Compound & Symmetry & System & Functional & Remark & Isotropic ²⁷Al HFCC [MHz] & ²⁷Al dipolar hyperfine coupling b (A∥ = a_iso + 2b) [MHz] \\
\hline
wurtzite aluminium nitride & - & Sb atom occupying a N lattice site, charge +1, spin 1/2, about C3v symmetry, nucleus: Al with 4 N at 1.87 to 2.12 Å, 1 Sb at 2.55 Å and 3 Al at 2.61 Å, 2.55 Å from the atom with the most spin & PBEsol on HSE06 geometries & the isotropic part lacks core polarization & -9.40 & 7.51 \\
α-aluminium oxide & R-3c & Ta interstitial, charge 0, spin 1/2, about C1 symmetry, nucleus: Al with 5 O at 1.79 to 2.05 Å, 2.31 Å from the atom with the most spin & PBEsol on HSE06 geometries & the isotropic part lacks core polarization & -28.4 & 0.62 \\
rutile stannic oxide & P42/mnm & Ga-Al pair (Ga_Sn–Al_Sn), charge -1, spin 1/2, about Cs symmetry, nucleus: Al with 6 O at 1.87 to 2.09 Å, part of the defect, 2.09 Å from the atom with the most spin & r2SCAN on HSE06 geometries & the isotropic part lacks core polarization & -14.0 & 0.74 \\